{"compound": "Na2PaIrO6", "space_group": "No. 12", "method": "r2SCAN", "nearest-neighbour bond length d(Ir–O) [angstrom]": 1.94, "nearest-neighbour bond length d(Pa–O) [angstrom]": 2.15, "nearest-neighbour bond length d(Na–O) [angstrom]": 2.41}